Simulation summary

tetragonal NiPt9Cu2 (P4/mmm) by r²SCAN -> states at Fermi level with spin-orbit coupling 0.85 per eV per atom, cohesive energy with spin-orbit coupling 5.00 eV/atom
Ca3Pt4Si2 (C2/m) by r²SCAN -> states at Fermi level with spin-orbit coupling 0.46 per eV per atom, cohesive energy with spin-orbit coupling 5.00 eV/atom